Computed values

compound; space group; case; functional; remark; result
LaAlTiO5; C2/c; -; MACE-MPA-0 (machine-learned potential); -; mean atomic volume 12.8 Å^3/atom
La2LuScGa4; P4/mmm; -; DFT (r2SCAN); -; mean atomic volume 23.1 Å^3/atom
Ca8Ir; Fm-3m; -; DFT (PBEsol); -; "isotropic aggregate V_P 3.548 km s⁻¹; transverse sound velocity v_t of the polycrystalline aggregate 1.911 km s⁻¹; Debye temperature from elastic wave velocities 190.1 K"
CrAl; Cmcm; -; DFT (PBEsol); -; mean atomic volume 12.9 Å^3/atom
Fe2Ni; Immm; +2% biaxial strain in the (010) plane; DFT (r2SCAN); doubtful: it relaxed to a cell whose proportions differ from the given one's by over 8%; "electronic density of states near the Fermi level (within about 0.2 eV) 0.644 states/eV per atom; ⟨v_F⟩ 3.989 10⁵ m/s; spin polarization around the Fermi energy -59.77 %; largest atomic spin magnetic moment 2.925 μB; elastic strain energy 3.841 meV per atom; half-trace of the in-plane stress tensor (compression negative) 2.510 GPa"
W2FePt9; P4/mmm; -; HSE12; -; calculated E_gap 0.00 eV
silver tetracyanoborate; P-43m; +0.8% uniaxial strain along [001]; DFT (PBEsol); -; m_e* 2.78 m_0
Al3In3Sb4As2; P3m1; -; r2SCAN+rVV10; doubtful: it includes the strain energy of another functional's geometry; ΔE_f -0.25 eV per atom
SnSi2; Imma; -; optB86b-vdW; -; electronic density of states near the Fermi level (within about 0.2 eV) 0.433 states/eV per atom
Fe5Si7; I4mm; -; TASK; -; net spin moment 0.45 μB per atom
HgPb3Se2Te2; Cmmm; -1.2% biaxial strain in the (010) plane; DFT (r2SCAN); doubtful; elastic strain energy 4.002 meV per atom
bismuth oxysulfide; Pnnm; -; DFT (PBEsol); -; m_e* 0.18 m_0